| Compound | Symmetry | System | Method | Remark | Result |
|---|---|---|---|---|---|
| single W adatom on the Cu(111) surface whose outermost layer is one-quarter Ge | - | - | r2SCAN+rVV10 | the adatom is metastable, as it's lower once it enters or rearranges the surface; functionals disagree on its spin; the added element's arrangement is assumed | d_min(adatom–Cu) at the lowest-energy adsorption site 2.49 angstrom; adatom z coordinate at its ground-state site, with the clean surface's topmost atom at z = 0 1.77 angstrom; atoms-in-molecules (AIM) charge at the lowest-energy site 0.29 e; unsigned Hirshfeld spin moment of the adatom in its ground-state adsorption site 3.45 μ_B |
| amorphous indium-zinc oxide (1:3 In:Zn) | - | O atom (of a hydroxyl; neighbours Zn at 1.97 Å (which has 4 O), Zn at 2.00 Å (4 O), Zn at 2.05 Å (4 O); H at 1.017 Å; 1.02 Å from the defect) at two interstitial H from a split H2 (charge 0; as one H on metal and a hydroxyl; the metals nearest to either H are Zn at 1.6 Å, Zn at 2.3 Å, Zn at 2.4 Å, Zn at 2.4 Å and Zn at 2.6 Å) | HSE06 ΔSCF on r2SCAN geometries | a learned potential made the glass | ΔBE(O 1s) relative to the O mean in the defect-free film 2.10 eV |
| (2×2) phase of fcc-site O on Ir(111) at 1/4 ML coverage | - | surface Ir atom (bonded to O and 9 Ir, and to Ru of the adsorbate; 1.2 Å below the adsorbate-free surface's top heavy atom) beside the adsorbed product of the step Ru(EtCp)2 → Ru(EtCp)* + EtCp*, θ = 0.98 nm⁻² | PBEsol ΔSCF on r2SCAN+rVV10 geometries | its lab check passed, but had no case like this; the product may have lower forms | Ir 4f7/2 binding energy (referenced to the Fermi level, calibrated to one measured line) 60.96 eV; binding energy offset of the iridium 4f7/2 photoemission peak from the substrate's own peak 0.15 eV |
| 3C-SiC (F-43m) containing 1.5×10²¹ cm⁻³ of substitutional Tl_C (3.12% of the C sublattice) | - | periodic charge-neutral doping, pristine r2SCAN lattice constants, SOC not included | LAK on r2SCAN geometries | not checked against measurements | ΔE_VBM (doped − undoped, lowest sublevel, maj. spin) -0.288 eV; weight of the valence band maximum (VBM) state in its lowest split level, majority spin 80 %; energy shift on doping of the second-lowest component of the split valence band maximum in the majority-spin channel 1.719 eV; 2nd-lowest E_v sublevel spectral weight (majority spin) 15 % |
| pristine Ta(110) slab | - | band of the symmetric Ta-C stretch of CH bonded to two C and two Ta (the lower in wavenumber of 2 such; 2 modes per cell) at the reacting site after the step RuCp2 → Ru(C5H5)* + C5H5*, lateral cell size 1.2 nm² | DFT (PBEsol) | not checked against measurements; the product may have lower forms | IR band intensity per simulation cell (electric field along the surface normal) 0.0 km/mol |
| reaction Rh(CH2CHCH2)(CO)2* → Rh(CH2CHCH2)(CO)* + CO* on Si-terminated MnP-type RhSi(011) (axes b < a < c) precovered with 7.6 I per nm² | - | simulation cell of 1.58 nm² in the surface plane | rev-vdW-DF2 | this method missed its lab check on clean surfaces' barriers; an adsorbed state may be short-lived | activation energy (E_a) relative to the adsorbed reactant state 1.12 eV |
| MoC | P-6m2 | In migration by the interstitial mechanism | DFT (r2SCAN) | not checked against measurements | in-plane migration barrier, (001) plane 2.10 eV; E_m (3D), upper bound 3.71 eV; transition-state solution energy of In, highest saddle, vs. elemental bulk In 14.26 eV; energy of the true interstitial relative to the lowest-energy configuration, in which it occupies a host site 1.86 eV; migration barrier for purely interstitial diffusion, without occupying a host lattice site 3.25 eV |
| N2OSi2 | - | nitrogen recoil atom, sinoite structure, axes c < b < a, PKA bonded to 3 Si, 200-atom supercell, 0 K, recoil about 3° off [010] and 26° from the nearest bond direction, impact parameter 0.6 Å to the N atom 2.8 Å ahead, single trajectory at 27.1 eV PKA energy | PBEsol on r2SCAN geometries | not checked against measurements | trajectory maximum of E_pot − E_pot(perfect crystal) 19.14 eV |
| ordered Hf0.5Zr0.5O2 | Pc, no. 7 | W_Hf–H_i complex, overall spin moment 0 μB when the defect charge is +3, 1 μB when it is +2 | DFT (r2SCAN) | the pair isn't bound at some charges; such values missed their lab check | emission FWHM at 0 K for electron capture in charge state +3 0.49 eV |
| the transition state of the gas-phase protolysis Al(CH3)ClI + HI → AlClI2 + CH4 | - | singlet path | ωB97X-D3(BJ) | - | imaginary-mode wavenumber (magnitude) 829 1/cm; length of the extra aluminum-hydrogen bond connecting the two reaction partners 1.91 angstrom; Mayer bond order of the extra aluminum–hydrogen bond connecting the two reactant fragments 0.14; Hirshfeld charge of the first reactant fragment -0.11 e |
| the aqueous cleavage of the Si-Si bond of Si(SiH3)3-SiH3 (a cluster model of silicon) by NH2O⁻ | - | 3 further explicit waters, etchant at 1 mol/L, associative path | ωB97M-V/SMD//B3LYP-D4 | this method missed its lab check | G(reactant complex) − G(separated reactants) at 25 °C 25.5 kJ mol⁻¹; free energy of the Si–O bond-forming transition state TS1 relative to the isolated reactants at 25 °C 33.1 kJ mol⁻¹; ΔG for forming the first intermediate, an adduct, from the separate reactants at 25 °C 17.3 kJ mol⁻¹; free energy of the second transition state (Si–Si bond breaking) with respect to the isolated reactants at 25 °C 75.1 kJ mol⁻¹; free energy of intermediate 2, with the bond cleaved and a new group on the centre, relative to the isolated reactants at 25 °C 55.7 kJ mol⁻¹; G(TS3, H transfer) − G(isolated reactants) at 25 °C 88.3 kJ mol⁻¹ |
| one N2 molecule on free-standing monolayer h-BN with a 13-atom hole (the three rings about one B) whose 9 rim atoms each carry one H | - | - | RPBE-D3(0) on r2SCAN+rVV10 geometries | r2SCAN+rVV10 missed its lab check on the few such cases measured | adsorption energy E_ads in the physisorbed state (negative when bound) -0.162 eV |
| zinc-blende Si0.5Ge0.5 | - | Sn_Ge–V_Si complex, an ordered alloy, charge +1, spin 1/2, about Cs symmetry, nucleus: Si with 3 Ge at 2.39 to 2.44 Å and 1 Sn at 2.68 Å, 5.86 Å from the atom with the most spin | hybrid DFT (HSE06) | sensitive to the k-mesh; the isotropic part lacks core polarization | ²⁹Si A-tensor principal component of least magnitude -45.7 MHz; ²⁹Si hyperfine parameter A_2 (principal values ordered by magnitude) -46.3 MHz; ²⁹Si A-tensor eigenvalue of greatest magnitude -73.2 MHz |
| the gas-phase ion-pair formation e⁻ + CoCp(C2H4) → CoCp⁻ + C2H4⁺ + e⁻ | - | - | CCSD(T)//ωB97X-D3(BJ) | not checked against measurements; spin-contaminated; a structure keeps a stray imaginary mode | thermochemical reaction threshold ΔE(0 K) 11.51 eV |
| gaseous CF3CN | - | name: trifluoroacetonitrile | G0W0@ωB97X-D3(BJ)//ωB97X-D3(BJ) | - | binding energy of occupied level 1 counted down from the HOMO, degenerate levels counted once 14.3 eV; binding energy of occupied level 2 counted down from the HOMO, degenerate levels counted once 14.7 eV; binding energy of occupied level 3 counted down from the HOMO, degenerate levels counted once 16.5 eV; binding energy of occupied level 4 counted down from the HOMO, degenerate levels counted once 16.8 eV; binding energy of occupied level 5 counted down from the HOMO, degenerate levels counted once 17.1 eV; binding energy of occupied level 6 counted down from the HOMO, degenerate levels counted once 18.1 eV |
| amorphous gallium-zinc oxide (1:2 Ga:Zn) | - | O atom (bonded to 2 Ga and 1 Zn at 1.89 to 2.07 Å), quenched, defect-free, sample ID 7 | LAK on r2SCAN geometries | such values missed their lab check; a learned potential made the glass | C_Q (e²qQ/h) of ¹⁷O 4.16 MHz |
| HfO2 | Pca21, no. 29 | N_O defect, on O bonded to 3 Hf at 2.10 Å on average, magnetization 1 μB per cell at charge +4 and 0 μB per cell at charge +3 | HSE06 + one-dimensional multiphonon theory | it has rearranged away from the named sites; one charge is never the lowest (negative U); the repulsion is overstated; such values missed their lab check badly, and real capture can be far faster | hole capture cross-section σ_p at room temperature via direct multiphonon emission, defect charge q = +3 before capture 2.4e-20 cm²; hole capture cross-section σ_p at 150 K via direct multiphonon emission, defect charge q = +3 before capture 4.9e-22 cm²; hole capture cross-section σ_p at 450 K via direct multiphonon emission, defect charge q = +3 before capture 1.5e-19 cm²; direct multiphonon hole capture coefficient at room temperature for the defect in charge state +3 1.5e-13 cm³/s; thermal activation energy of σ_p near 300 K, hole capture by the defect in charge state +3 0.13 eV |
| gaseous RuF3Cl | - | name: chlorotrifluororuthenium | binary-encounter-Bethe (BEB) theory on G0W0 levels//ωB97X-D3(BJ) | not checked against measurements; a ground state's spin is unsure | rate coefficient for ionization by electron impact (Maxwell–Boltzmann distribution, k_BT_e = 2 eV) 8e-17 m³/s; rate coefficient for ionization by electron impact (Maxwell–Boltzmann distribution, k_BT_e = 3 eV) 1e-15 m³/s; rate coefficient for ionization by electron impact (Maxwell–Boltzmann distribution, k_BT_e = 5 eV) 9e-15 m³/s; rate coefficient for ionization by electron impact (Maxwell–Boltzmann distribution, k_BT_e = 10 eV) 5.9e-14 m³/s |
| Ru(10-10) with 1.1×10¹⁴ Br/cm² on its terrace | - | etch step *Ru + *Br → RuBr(g) (the Ru is an adatom, and takes Br from the terrace), lateral cell area of 0.92 nm² | r2SCAN+rVV10 | not checked against measurements; its electronic state is in doubt; r2SCAN+rVV10's magnetism here may be an artefact; the open-shell product is less sure | desorption energy (E_des) of the gas-phase product 6.44 eV |
| a rearranged form of bare monoclinic ZrO2(001), after adsorbing 8.4 HBr per nm² | - | 1.07 nm² cell | r2SCAN+rVV10 | a rebuilt layer, which a real surface needn't reach | pre-modification mean Bader charge, lifted surface Zr bonded to 4 added Br 2.61 e; mean Bader charge on the modified surface, lifted Zr bonded to 4 added Br 2.38 e |
| a shorted capacitor of polar (Pca21) Hf0.5Zr0.5O2 (001) between Mo(110) electrodes | - | 8 cation planes thick, ordered alloy, at -1% biaxial strain, bcc Mo strained to fit the film, abrupt single-domain model, polarization counted from cubic fluorite | PBEsol on r2SCAN+rVV10 geometries | not checked against measurements | out-of-plane electric field in the film (negative when opposite to the polarization) 1.0 MV/cm |
| gas-phase formation of BBrF2 and HBr from BBr2F and HF by protonolysis | - | - | ωB97X-D3(BJ) | - | r_B–F (new bond in product 1) 1.32 angstrom; Mayer's bond order for the new boron-fluorine bond in the first-listed product 1.27; Hirshfeld atomic charge of boron in product 1 0.32 e; length of the newly formed H–Br bond in the second product 1.42 angstrom; BO_Mayer(H–Br) of the new bond in product 2 0.99 |
| amorphous InGaZnO_x (In/Ga/Zn molar ratio 3/2/1) | - | Ga atom (bonded to 4 O; 3.00 Å from the defect) at interstitial H (charge -1; as H on metal; nearest metals Zn at 1.8 Å, In at 1.9 Å, Ga at 2.6 Å, Ga at 3.0 Å and In at 3.0 Å) | DFT (r2SCAN) | not checked against measurements; a learned potential made the glass; usually not the lowest form at this charge; without the cell's charged background, about 0.2 eV higher per unit of positive charge; with the core hole its sign may differ | initial-state ΔBE(Ga 1s) vs. the Ga mean in the defect-free film -0.38 eV; Ga 1s binding energy shift in the initial-state approximation, relative to the same atom without the defect 0.08 eV |
| beta-Ga2O3 | - | Re_Ga defect, charge +3, spin 1/2, on the Ga site with 6 O at a mean 2.00 Å, about Cs symmetry, nucleus: Ga with 4 O at 1.80 to 1.99 Å, 3.44 Å from the atom with the most spin | PBEsol on HSE06 geometries | the isotropic part lacks core polarization | A_iso(⁶⁹Ga) 6.18 MHz; Ga-69 dipolar hyperfine constant A_dip (A∥ = A_iso + 2A_dip) 0.39 MHz |
| lone S ad-atom on Hf(0001) | - | - | DFT (PBEsol) | - | d_min(adatom–Hf) at the saddle point of the lowest-energy hopping path 2.45 angstrom; transition-state height above the clean surface's topmost atom, for the lowest-barrier hop 1.71 angstrom; abs(μ_spin) on the adatom (Hirshfeld, easiest-hop saddle) 0.00 μ_B |
| solid Gd(bipy)(C6H9O2)3 (C6H9O2 has SMILES CCC(=O)C=C(C)[O-]) | - | molecular crystal, space group P21/c, 4 formula units per primitive cell, hypothetical packing copied from the Er analogue | r2SCAN+rVV10//rev-vdW-DF2 | the same calculation in rev-vdW-DF2 missed its lab check on differences between like compounds | static sublimation energy without vibrational contributions 226.6 kJ mol⁻¹; subl. enthalpy (298 K, ΔE_static − 2RT approximation) 221.6 kJ mol⁻¹ |
| BCl3-adsorbed slab of hydroxylated tetragonal SrTiO3(001), SrO-ended, with 3.3/nm² OH bridging pairs of Sr and 3.3/nm² lattice OH | - | molecularly adsorbed at 0.83 per nm² | r2SCAN+rVV10 | the real surface's reconstruction is left out; the surface is metastable, as it has a lower form; at best metastable, as a reacted form is lower in r2SCAN+rVV10; a bond of the surface opens | net QTAIM charge of the adsorbate -0.07 e; vacuum level shift ΔE_vac due to adsorption 1.26 eV |
| α-cristobalite SiO2(101) surface with 4.9 single silanol groups per nm² | - | band of the antisymmetric Si-O stretch of O bonded to two Si (one mode per cell) at the reacting site after the step O-SiMe3* + SiH2Cl2 → O-SiH2Cl* + SiMe3Cl (earlier: SiMe3(NMe2) binds at O-H and loses NMe2 as HNMe2), lateral cell size 1.6 nm² | DFT (PBEsol) | the product may have lower forms | mean internuclear distance r of the bonds taking part in the stretch 1.621 angstrom |
| gaseous TaF4Cl | - | name: chlorotetrafluorotantalum | binary-encounter-Bethe (BEB) theory on G0W0 levels//ωB97X-D3(BJ) | not checked against measurements | maximum total EI cross section 11.2 Å²; electron kinetic energy at the ionisation cross-section peak (E_peak) 102 eV |
| V_O defect in the interface region of a-La2O3 on a-SiO2 | - | a-La2O3, 1.5 Å from interface 2, 4-La-bonded site, E_F at a-La2O3 VBM, chemical potential from the O2 molecule | HISS | one site in one model; a nearby site is lower; a lower state of another sort isn't counted; not converged with the cell's size; not checked against measurements | defect formation energy in charge state +1 2.32 eV |
| amorphous indium-zinc oxide (1:5 In:Zn) | - | hydroxyl's O at an O vacancy holding two H (charge +2) | HSE06 on r2SCAN geometries | such values missed their lab check; a learned potential made the glass; some sites include a lasting rearrangement of the glass | ¹⁷O C_Q magnitude (mean of 6 sites) 5.03 MHz; minimum magnitude of the ¹⁷O quadrupolar coupling constant C_Q over 6 sites 3.46 MHz; maximum magnitude of the ¹⁷O quadrupolar coupling constant C_Q over 6 sites 7.27 MHz; 1σ scatter of absolute ¹⁷O C_Q values over 6 sites 1.27 MHz |
| θ-Al2O3 | C2/m, no. 12 | V_O defect, on O bonded to 3 Al at 1.79 Å on average, magnetization 0 μB per cell at charge 0 and 1 μB per cell at charge -1 | hybrid DFT (HSE06) | such values missed their lab check | lattice relaxation energy in charge state 0, starting from the relaxed structure of charge state -1 1.25 eV; Huang–Rhys factor in charge state 0, starting from the geometry of charge state -1 19; effective phonon frequency ħΩ for charge state 0 in the 0/-1 configuration coordinate diagram 58 meV; effective phonon frequency ħΩ for charge state -1 in the 0/-1 configuration coordinate diagram 58 meV; emission FWHM at 0 K for hole capture in charge state -1 0.70 eV |